First-principles data

## Pd₅InGe (space group P4/mmm, tetragonal), palladium-site lithium (12-fold site), 1 of 20 replaced
rev-vdW-DF2 results
DOS within ~0.4 eV of E_F: 0.310 states/eV per atom

## HfZrS₂Se₂ (space group C2/m, monoclinic), nanosheet, 2 layers thick
r²SCAN+D3(BJ) results
remark: doubtful: the result may have an error that comes from the set-up or the analysis
electron band mass: 0.47 m_e

## titania (TiO₂) (space group P6₃/mmc, hexagonal)
DFT (PBEsol) results
E_form: -3.04 eV atom⁻¹
measured: TiO2 (rutile, P42/mnm): formation enthalpy -944.75 kJ/mol (298.15 K, oxygen combustion calorimetry)

## MgAu₃Zn₄ (space group C2/m, monoclinic)
DFT (r2SCAN) results
minimum interatomic distance: 2.666 angstrom

## FeB-type zirconium monogermanide(001) surface, d_slab = 8.1 Å
HSEsol results
computed band gap: 0.00 eV
measured: bulk ZrGe (Pnma): band gap 0 eV (metallic, no gap)

## Ta₂Mo₃ (space group I4/mmm, tetragonal), molybdenum-site rhenium (14-fold site), 1 of 15 replaced
DFT (PBEsol) results
DOS within ~0.4 eV of E_F: 0.505 states/eV per atom

## Ba₃ZrTi₂O₉ (space group P3̄m1, trigonal), neutral fluorine interstitial defect, supercell size: 30 atoms
DFT (r2SCAN) results
computed maximum bandgap in the neighbourhood of the Fermi energy: 1.853 eV
computed highest occupied to lowest unoccupied eigenvalue gap: 0.000 eV

## Mg6RhAg (space group C2/m), Au substituting for Mg (13-fold site), 1 in 24
hybrid DFT (HSE06) results
ΔE_sub: -0.34 eV